Computed values

Ba<sub>4</sub>Ti<sub>3</sub>O<sub>10</sub> (Ruddlesden-Popper), (001) film, +2% biaxial, Fmm2, axes from the ideal Ruddlesden-Popper cell, labelled a ≤ b; r2SCAN+rVV10 (remark: not checked against measurements); average a-axis polar displacement of titanium atoms 0.152 Å; polar displacement parallel to b averaged over titanium sites 0.152 Å; mean polar off-centring of titanium along the c axis 0.000 Å; P<sub>ionic</sub> from formal oxidation states 23.6 μC/cm2
anatase TiO<sub>2</sub> supercell of 16 formula units with 1 Nd substituting for Ti and 1 F for O, lowest in energy of the arrangements tried, cell shape and volume relaxed, space group P1, parent anatase cell axes with a ≤ b; PBEsol (remark: not checked against measurements; includes local shifts around the defects); average a-axis polar displacement of titanium atoms 0.007 Å; polar displacement parallel to b averaged over titanium sites 0.011 Å; mean polar off-centring of titanium along the c axis 0.023 Å
BaTiO<sub>3</sub> in the perovskite structure with 2 Ca and 2 Hf substituting for Ba and Ti, respectively, per 8 f.u., stress-free SQS, one configuration, sp. gr. Cm, pseudocubic c ≥ b ≥ a; r2SCAN+rVV10 (remark: not checked against measurements; includes local shifts around the defects); average a-axis polar displacement of titanium atoms 0.052 Å; polar displacement parallel to b averaged over titanium sites 0.052 Å; mean polar off-centring of titanium along the c axis 0.208 Å
TiO<sub>2</sub> (anatase, 16 f.u.) with Ti partially replaced by 1 Er and 1 Ta, lowest in energy of the arrangements tried, cell shape and volume relaxed, space group P1, parent anatase cell axes with a ≤ b; r2SCAN+rVV10 (remark: not checked against measurements; includes local shifts around the defects); average a-axis polar displacement of titanium atoms 0.010 Å; polar displacement parallel to b averaged over titanium sites 0.002 Å; mean polar off-centring of titanium along the c axis 0.001 Å